Computed values

At the mBEEF level, Ca₄PNBr₂ in P2/m, No. 10 shows a formation energy of -1.62 eV per atom.